Computed values

At the DFT (PBE) level, BaSrCuO3 (1 0 0) (space group C2/m) (13.0 Å thin film) (remark: doubtful) shows a work function of 1.98 eV. At the DFT (PBEsol) level, Zr3Te2S (10-10) (space group R32) (9.2 Å thin film) shows a work function of 3.66 eV. According to DFT-LDA, NbW (0 1 0) (space group Cmmm) (11.4 Å thin film) has a work function of 4.86 eV. At the r2SCAN meta-GGA level, KNi2Se2 (1 0 0) (space group I4/mmm) (5.8 Å thin film) shows a work function of 3.83 eV. According to DFT-LDA, a free-standing 2D crystal of ZrSnSe4 (space group P2/m) (2L) has a work function of 6.14 eV. At the DFT-LDA level, YAl4N5 (1 0 0) (space group C2/m) (8.7 Å thin film) shows a work function of 5.08 eV. According to DFT (PBE), a (0001)-oriented film of Pt2Rh (thickness ≈ 14 Å, indexed as {111} in the underlying cubic cell, Au substituted for the outermost Pt) has a work function of 5.18 eV. At the DFT (PBEsol) level, B2 WMo (1 1 0) (space group Pm-3m) (8.9 Å thin film) shows a work function of 4.81 eV.